Simulation summary

Task: estimate the RPBE on rescaled rev-vdW-DF2 geometries result for I substituting for one Si atom at a depth of 3.0 Å in Co/Si-terminated CoSi(100) (remark: the same calculation in rev-vdW-DF2 missed its lab check on pure metals).
Answer: segregation energy relative to the equivalent site 4.4 Å below the surface (negative if this site is favored) -0.40 eV

Task: estimate the r²SCAN result for Fe on In's site at the coherent twin boundary on (111) in indium(III) arsenide (space group F-43m, no. 216) (twinned by rotation, not reflection, net charge 0) (remark: not checked against measurements).
Answer: segregation energy at the site closest to the fault plane (negative = bound) -0.009 eV and change in fault energy per 1% of sites, estimated for a dilute random solid solution -0.2 mJ/m²

Task: estimate the r²SCAN result for Co on W's site at the coherent twin boundary on (112) in wolfram (space group Im-3m, no. 229) (remark: not checked against measurements).
Answer: segregation energy at the site closest to the fault plane (negative = bound) 0.169 eV and ΔE_seg (most favorable site near the fault, negative = segregation favored) -0.461 eV

Task: estimate the PBEsol on r2SCAN geometries result for Ti on Al's site at the prismatic stacking fault on (11-20) in aluminium nitride (space group P63mc, no. 186) (R = 1/2[1-101], q = +1) (remark: not checked against measurements).
Answer: segregation energy at the site closest to the fault plane (negative = bound) -0.080 eV